First-principles data

AsPO4 (space group R3), gap: G0W0
functional: G₀W₀@r2SCAN
calculated lowest direct QP bandgap (G0W0, before subtracting the exciton binding energy): 7.12 eV

Ti3GeO8 (space group P-4m2), gap: G0W0
functional: G₀W₀@r2SCAN
calculated lowest direct QP bandgap (G0W0, before subtracting the exciton binding energy): 4.39 eV

NH4Al6(C3H6ON5)F20·H2O (space group P1), gap: G0W0
functional: G₀W₀@r2SCAN
calculated lowest direct QP bandgap (G0W0, before subtracting the exciton binding energy): 7.72 eV

RbZnBrCl2 (space group Pnma), gap: G0W0
functional: G₀W₀@r2SCAN
calculated lowest direct QP bandgap (G0W0, before subtracting the exciton binding energy): 6.57 eV

thortveitite-type Sc2Ge2O7, gap: G0W0
functional: G₀W₀@r2SCAN
calculated lowest direct QP bandgap (G0W0, before subtracting the exciton binding energy): 7.19 eV

Te3SeO8 (space group P-1)
functional: G₀W₀@r2SCAN
calculated lowest direct QP bandgap (G0W0, before subtracting the exciton binding energy): 4.59 eV

Nd4O5Se (space group P-3m1), gap: G0W0
functional: G₀W₀@r2SCAN
remark: 4f levels left out
calculated lowest direct QP bandgap (G0W0, before subtracting the exciton binding energy): 4.30 eV

LiSbO2 (space group P21/c), gap: G0W0
functional: G₀W₀@r2SCAN
calculated lowest direct QP bandgap (G0W0, before subtracting the exciton binding energy): 4.72 eV